Simulation summary

At the PBEsol level, Be3 S1 Te3 Zn1 in #46 shows a calculated energy band gap of 1.48 eV.

According to evGW0@r2SCAN, F2 H2 Sn1 in #15 has a calculated energy band gap of 8.56 eV.

According to LDA, C4H4AlI3N2 in #2 has a calculated energy band gap of 1.98 eV.

At the HISS level, Si1 Te2 in #205 ([111] axis strained uniaxially by +0.8%) shows a calculated energy band gap of 0.00 eV.